Calculated properties

Calculations on In4BAs5 (space group R3m) with PBEsol yield a second-order elastic constant C33 of 129.8 GPa, a second-order elastic constant C44 of 25.19 GPa, a Poisson's ratio (Voigt–Reuss–Hill average) of 0.330, a Vickers hardness (empirical model) of 3.540 GPa, a speed of sound (longitudinal, polycrystalline) of 4.078 km s⁻¹ and a transverse wave speed cT in a polycrystalline solid of 2.056 km s⁻¹.
Calculations on TiLa2CaO6 (space group R3) with PBEsol yield a second-order elastic constant C33 of 102.4 GPa, a second-order elastic constant C44 of 58.93 GPa, a Poisson's ratio (Voigt–Reuss–Hill average) of 0.287, a speed of sound (longitudinal, polycrystalline) of 5.703 km s⁻¹, a transverse wave speed cT in a polycrystalline solid of 3.118 km s⁻¹ and a θD from elastic constants of 435.3 K.
Calculations on Al2ZnCdLa (space group I-4m2) with PBEsol yield a second-order elastic constant C33 of 123.0 GPa, a second-order elastic constant C44 of 55.50 GPa, a polarization-averaged intraband plasma energy of 4.442 eV, an in-plane Drude plasma frequency of 4.548 eV, a ħω_p,c of 4.221 eV and a direction-averaged resistivity scaling figure of merit (ρ0λ) of 18.96 10⁻¹⁶ Ω m².
Calculations on Sc2GeN (space group P6_3/mmc) with HSE06 yield a second-order elastic constant C33 of 268.5 GPa, a second-order elastic constant C44 of 95.36 GPa, a Poisson's ratio (Voigt–Reuss–Hill average) of 0.219, a speed of sound (longitudinal, polycrystalline) of 7.292 km s⁻¹, a transverse wave speed cT in a polycrystalline solid of 4.372 km s⁻¹ and a θD from elastic constants of 580.7 K.